- aqueous silicon–hydrogen bond oxidation in the Si(SiH3)F2–H cluster model of Si with H2SO5 as the oxidizer, stepwise oxidation by 1 molar preassociated etchant with 3 added explicit waters: ωB97M-V/SMD//B3LYP-D4 (remark: this method missed its lab check) electronic energy of the reactant complex relative to the isolated reactants -31.3 kJ/mol, electronic energy of TS1 (Si–O bond formation and H transfer) relative to the separated reactants 4.3 kJ/mol, ΔEel(separated reactants → intermediate adduct) 4.5 kJ/mol, relative electronic energy of TS2 (H-O forming, Si-H breaking, O-O breaking, H transfer) vs. separated reactants 42.1 kJ/mol, ΔE_elec of the product complex vs. separated reactants -503.6 kJ/mol
- bare W(110) surface, O atom (bonded to 3 W of the surface) of reacted SOCl2 (split into S (on W), O (on W) and 2 × Cl (on W)), at a coverage of 0.88/nm²: r²SCAN+rVV10 (remark: other products may be lower) smallest r(O–W) to a substrate atom 2.02 angstrom, d_max(O–W) to the surface 2.07 angstrom, height along the surface normal, measured from the adsorbate-free slab's topmost heavy atom 1.2 angstrom